DFT results

Formula, Theory, Remark, "log10(k1/s⁻¹), forward step, T = 200 °C", "log10(k1/s⁻¹), forward step, T = 300 °C", "log10(k1/s⁻¹), forward step, T = 400 °C", log10 of the reverse reaction rate per site in s⁻¹ at unit coverages and 300 °C, log₁₀ of the surface reaction probability per collision from the gas phase at 300 °C
C–H bond scission in C5H6* to give C5H5* and H* on Mo(321), harmonic transition-state theory on optB88-vdW//rev-vdW-DF2, the same calculation in rev-vdW-DF2 missed its lab check on barriers, 9.9, 10.5, 10.9, -0.1, 0.0